Simulation summary

the gas-phase abstraction Ru(CH2CHCHCH2)(PhEt) + NH2 → Ru(cyclo[C(CHCH3)CHCHCHCHCH])(CH2CHCHCH2) + NH3 (PhEt: ethylbenzene) was studied in ωB97X-D3(BJ), where its Hirshfeld charge of Ru in the first product equals 0.33 e, its distance between the newly bonded N and H atoms in the second product equals 1.01 Å, its Mayer bond order of the new N-H bond in the second product equals 1.00 and its net charge on N in the second product from Hirshfeld population analysis equals -0.33 e.
Ru(cymene)(chd) + OH → Ru(cyclo[C(CH(CH$_2$)(CH$_3$))CHCHC(CH$_3$)CHCH])(chd) + H$_2$O (gas-phase abstraction) (chd: 1,3-cyclohexadiene, cymene: p-cymene) was studied in ωB97X-D3(BJ), where its Hirshfeld charge of Ru in the first product equals 0.32 e, its distance between the newly bonded O and H atoms in the second product equals 0.96 Å, its Mayer bond order of the new O-H bond in the second product equals 1.00 and its net charge on O in the second product from Hirshfeld population analysis equals -0.33 e.